IrHf3Si3 (C2/m) / r2SCAN / reflectivity at 450 nm 46 % / reflectivity at 550 nm 47 % / reflectivity at 633 nm 49 % / reflectivity at 650 nm 49 %